Calculated properties

formula; space group; case; functional; remark; result
4H-SiC; P6₃mc, no. 186; vanadium replacing silicon paired with phosphorus replacing carbon, energetically preferred configuration in each charge state; hybrid DFT (HSE06); not checked against measurements; "Fermi level above E_V at which the stable charge state changes between +2 and +1, for a hydrostatic volume change of -1.5% 0.721 eV; Fermi level above E_V at which the stable charge state changes between +2 and +1, for a hydrostatic volume change of +1.5% 0.644 eV; Fermi level above E_V at which the stable charge state changes between +2 and +1, with -2% biaxial strain in the (001) plane 0.661 eV; Fermi level above E_V at which the stable charge state changes between +2 and +1, with +2% biaxial strain in the (001) plane 0.526 eV; Fermi level above E_V at which the stable charge state changes between +2 and +1, for the lowest-energy defect orientation at -1% strain under uniaxial stress along [100] 0.625 eV; Fermi level above E_V at which the stable charge state changes between +2 and +1, for the lowest-energy defect orientation at +1% strain under uniaxial stress along [100] 0.633 eV"
β-Ga₂O₃; C2/m, no. 12; Si_{Ga}-Li_{Ga} pair, energetically preferred configuration in each charge state; hybrid DFT (HSE06); "the supercell may bias an open shell's anisotropy; not checked against measurements"; "Fermi level above E_V at which the stable charge state changes between +1 and 0, for a hydrostatic volume change of -1.5% 1.114 eV; Fermi level above E_V at which the stable charge state changes between +1 and 0, for a hydrostatic volume change of +1.5% 1.130 eV; Fermi level above E_V at which the stable charge state changes between +1 and 0, with -2% biaxial strain in the (001) plane 1.102 eV; Fermi level above E_V at which the stable charge state changes between +1 and 0, with +2% biaxial strain in the (001) plane 1.036 eV; defect level E(+1/0) − E_v, uniaxially stressed along [100] to -1% strain 1.127 eV; defect level E(+1/0) − E_v, uniaxially stressed along [100] to +1% strain 1.115 eV"